First-principles data

r2SCAN gives NaMn3O6 in Cmmm (element: Na) an energy above rivals once emptied of Na of 373 meV per atom.
r2SCAN gives Na$_{2}$Ni(SO$_{4}$)F$_{2}$ in C2/m, monoclinic (element: Na) an energy above rivals once emptied of Na of 223 meV per atom.